DFT results

| Formula | Case | Theory | Remark | ⁷¹Ga C_Q [MHz] |
|---|---|---|---|---|
| amorphous InGaZnO4 (a-InGaZnO4) | Ga atom (bonded to 4 O; 2.62 Å from the defect) at interstitial H (charge -1; as a hydroxyl; nearest metals Ga at 2.3 Å, In at 2.4 Å, Ga at 2.4 Å, Ga at 2.6 Å and In at 3.0 Å) | HSE06 on r2SCAN geometries | such values missed their lab check; a learned potential made the glass; metals trap two of the electrons, and in HSE06 such forms are almost never as stable as charge +1; includes a lasting rearrangement of the glass | 23.3 |
| amorphous Ga2O3 (a-Ga2O3) | Ga atom (bonded to 5 O; 3.54 Å from the defect) at an O vacancy holding two H (charge 0; as two H on metals; the missing O was bonded to 3 Ga; nearest metals Ga at 1.7 Å, Ga at 1.9 Å, Ga at 2.1 Å, Ga at 2.9 Å and Ga at 3.2 Å) | HSE06 on r2SCAN geometries | such values missed their lab check; a learned potential made the glass | -18.7 |